Crystal	Symmetry	Case	Method	Result
BaAl4	I4/mmm	(100) surface, 6.8 Å film	WC	theoretical band gap 0.0 eV
HfMgB4	Immm, orthorhombic	-	r2SCAN meta-GGA	density of states within about 0.4 eV of the Fermi level 0.185 states/eV per atom